α-cristobalite SiO2(101) with 2.4 OSiMe3 and 2.4 OH per nm², C atom (in C4F6; bonded to 2 F and C, and to C of the surface) of reacted hexafluorobutadiene (turned into C5H3F6 (with CH3 from the slab, on Si)), coverage 0.61 per nm²; r2SCAN ΔSCF on r2SCAN+rVV10 geometries (remark: its lab check passed, but had no case like this; one of several forms of this termination; other products may be lower); C 1s XPS peak position on a binding-energy scale zeroed at the adsorbate-free surface's vacuum level and calibrated with one measured line: 294.45 eV